First-principles data

| compound | symmetry | case | functional | remark | ³³S principal hyperfine coupling constant of smallest magnitude [MHz] | intermediate-magnitude principal value of the ³³S hyperfine tensor [MHz] | ³³S HFC tensor principal component (largest in magnitude) [MHz] |
|---|---|---|---|---|---|---|---|
| 4H-SiC | P63mc, No. 186 | sulfur–boron complex (SC–BSi), 4H polytype, charge 0, spin 1/2, on the hexagonal site of C and the hexagonal site of Si, about Cs symmetry, nucleus: S with 1 B at 2.09 Å and 3 Si at 2.18 to 2.23 Å, part of the defect, 2.23 Å from the atom with the most spin | HSE06 | the cell is far too small for this state; sensitive to the k-mesh; the isotropic part lacks core polarization | 50.6 | 51.9 | 56.3 |
| cubic C | Fd-3m, No. 227 | substitutional sulfur (SC), charge -1, spin 1/2, about C2v symmetry, nucleus: S with 4 C at 1.71 to 1.80 Å, part of the defect and with the most spin | HSE06 | probably depends on the cell's size; the isotropic part lacks core polarization | -4.78 | -5.47 | 71.4 |